Simulation summary

## orthorhombic Ca3B2N4 (Pnnm, no. 58)
DFT (r2SCAN) results
one-dimensional r.m.s. amplitude of vibration of calcium atoms at 298 K: 0.093 Å
one-dimensional r.m.s. amplitude of vibration of boron atoms at 298 K: 0.085 Å
one-dimensional r.m.s. amplitude of vibration of nitrogen atoms at 298 K: 0.100 Å

## β-MgPd3 (Pm-3m)
DFT (r2SCAN) results
one-dimensional r.m.s. amplitude of vibration of magnesium atoms at 298 K: 0.094 Å
one-dimensional r.m.s. amplitude of vibration of palladium atoms at 298 K: 0.084 Å

## orthorhombic molybdenum hemicarbide
DFT (r2SCAN) results
one-dimensional r.m.s. amplitude of vibration of molybdenum atoms at 298 K: 0.056 Å
one-dimensional r.m.s. amplitude of vibration of carbon atoms at 298 K: 0.062 Å

## tetragonal Ho2Be2SiO7 (P-421m, no. 113)
DFT (r2SCAN) results
one-dimensional r.m.s. amplitude of vibration of holmium atoms at 298 K: 0.061 Å
one-dimensional r.m.s. amplitude of vibration of beryllium atoms at 298 K: 0.069 Å
one-dimensional r.m.s. amplitude of vibration of silicon atoms at 298 K: 0.055 Å
one-dimensional r.m.s. amplitude of vibration of oxygen atoms at 298 K: 0.071 Å

## trigonal CoMnWO6 (cobalt manganese tungsten oxide) (P-31c, no. 163)
r2SCAN+U results
one-dimensional r.m.s. amplitude of vibration of cobalt atoms at 298 K: 0.074 Å
one-dimensional r.m.s. amplitude of vibration of manganese atoms at 298 K: 0.061 Å
one-dimensional r.m.s. amplitude of vibration of tungsten atoms at 298 K: 0.062 Å
one-dimensional r.m.s. amplitude of vibration of oxygen atoms at 298 K: 0.072 Å

## triclinic CeHf3O8 (cerium hafnium oxide) (P1, no. 1)
DFT (r2SCAN) results
one-dimensional r.m.s. amplitude of vibration of cerium atoms at 298 K: 0.059 Å
one-dimensional r.m.s. amplitude of vibration of hafnium atoms at 298 K: 0.056 Å
one-dimensional r.m.s. amplitude of vibration of oxygen atoms at 298 K: 0.075 Å

## tetragonal Ti3Ge (titanium germanide) (I-4, no. 82)
DFT (r2SCAN) results
one-dimensional r.m.s. amplitude of vibration of titanium atoms at 298 K: 0.077 Å
one-dimensional r.m.s. amplitude of vibration of germanium atoms at 298 K: 0.073 Å

## orthorhombic Co7O2(AsO6)(AsO4) (Imma, no. 74)
r2SCAN+U results
one-dimensional r.m.s. amplitude of vibration of cobalt atoms at 298 K: 0.073 Å
one-dimensional r.m.s. amplitude of vibration of arsenic atoms at 298 K: 0.060 Å
one-dimensional r.m.s. amplitude of vibration of oxygen atoms at 298 K: 0.077 Å

## tetragonal La-Co-In compound LaCoIn5 (P4/mmm, no. 123)
DFT (r2SCAN) results
one-dimensional r.m.s. amplitude of vibration of lanthanum atoms at 298 K: 0.077 Å
one-dimensional r.m.s. amplitude of vibration of cobalt atoms at 298 K: 0.088 Å
one-dimensional r.m.s. amplitude of vibration of indium atoms at 298 K: 0.103 Å

## orthorhombic calcium tellurate (CaTeO4) (Pbcn, no. 60)
DFT (r2SCAN) results
one-dimensional r.m.s. amplitude of vibration of calcium atoms at 298 K: 0.087 Å
one-dimensional r.m.s. amplitude of vibration of tellurium atoms at 298 K: 0.067 Å
one-dimensional r.m.s. amplitude of vibration of oxygen atoms at 298 K: 0.090 Å

## cubic Sr8N4S (F-43m, no. 216)
r2SCAN+rVV10 results
one-dimensional r.m.s. amplitude of vibration of strontium atoms at 298 K: 0.119 Å
one-dimensional r.m.s. amplitude of vibration of nitrogen atoms at 298 K: 0.124 Å
one-dimensional r.m.s. amplitude of vibration of sulfur atoms at 298 K: 0.144 Å

## tetragonal ordered Sr0.8Ca0.2S (I4/mmm, no. 139)
r2SCAN+rVV10 results
one-dimensional r.m.s. amplitude of vibration of strontium atoms at 298 K: 0.087 Å
one-dimensional r.m.s. amplitude of vibration of calcium atoms at 298 K: 0.100 Å
one-dimensional r.m.s. amplitude of vibration of sulfur atoms at 298 K: 0.091 Å

## monoclinic NaGeNbO5 (P21/c, no. 14)
DFT (r2SCAN) results
one-dimensional r.m.s. amplitude of vibration of sodium atoms at 298 K: 0.140 Å
one-dimensional r.m.s. amplitude of vibration of germanium atoms at 298 K: 0.070 Å
one-dimensional r.m.s. amplitude of vibration of niobium atoms at 298 K: 0.069 Å
one-dimensional r.m.s. amplitude of vibration of oxygen atoms at 298 K: 0.095 Å

## MgZn2As2 (P-3m1)
DFT (r2SCAN) results
one-dimensional r.m.s. amplitude of vibration of magnesium atoms at 298 K: 0.131 Å
one-dimensional r.m.s. amplitude of vibration of zinc atoms at 298 K: 0.113 Å
one-dimensional r.m.s. amplitude of vibration of arsenic atoms at 298 K: 0.096 Å

## triclinic Ca2Cr3O8 (calcium chromium oxide) (P-1, no. 2)
r2SCAN+U results
one-dimensional r.m.s. amplitude of vibration of calcium atoms at 298 K: 0.077 Å
one-dimensional r.m.s. amplitude of vibration of chromium atoms at 298 K: 0.065 Å
one-dimensional r.m.s. amplitude of vibration of oxygen atoms at 298 K: 0.078 Å

## rhombohedral Ti2AlC (titanium aluminum carbide) (R3m, no. 160)
DFT (r2SCAN) results
one-dimensional r.m.s. amplitude of vibration of titanium atoms at 298 K: 0.055 Å
one-dimensional r.m.s. amplitude of vibration of aluminum atoms at 298 K: 0.088 Å
one-dimensional r.m.s. amplitude of vibration of carbon atoms at 298 K: 0.062 Å